EAM (force field) gives PtCo5Pd2 (P3m1, trigonal) (remark: without LO-TO splitting) a highest phonon wavenumber at q = 0 (without LO–TO splitting) of 313 cm-1.

PBE+D3 gives ZnSnO2 (P4mm, tetragonal) (at 2 GPa) (remark: without LO-TO splitting) a highest phonon wavenumber at q = 0 (without LO–TO splitting) of 510 cm-1.

PET-MAD-S 1.6 (machine-learned potential) predicts that ZnSiN2 (R3m) (-0.8% biaxial strain in the (0001) plane) (remark: without LO-TO splitting) has a highest phonon wavenumber at q = 0 (without LO–TO splitting) of 1021 cm-1.

DFT-PBE predicts that HfSnO4 (Cmmm) (remark: without LO-TO splitting) has a highest phonon wavenumber at q = 0 (without LO–TO splitting) of 738 cm-1.

EAM (force field) gives TiTa (Cmmm, orthorhombic) (-2.4% uniaxial strain along [100], other dimensions held) (remark: without LO-TO splitting) a highest phonon wavenumber at q = 0 (without LO–TO splitting) of 255 cm-1.

DFT-PBE predicts that Al2PAs (P-4m2, tetragonal) (+3.6% shear strain between [100] and [001]) (remark: without LO-TO splitting) has a highest phonon wavenumber at q = 0 (without LO–TO splitting) of 407 cm-1.

DFT-PBEsol predicts that CuPt-ordered In2PAs (+1% uniaxial strain along [0001]) (remark: without LO-TO splitting) has a highest phonon wavenumber at q = 0 (without LO–TO splitting) of 297 cm-1.

PBE+D3(BJ) predicts that HgZnS2 (P3m1, trigonal) (remark: without LO-TO splitting) has a highest phonon wavenumber at q = 0 (without LO–TO splitting) of 330 cm-1.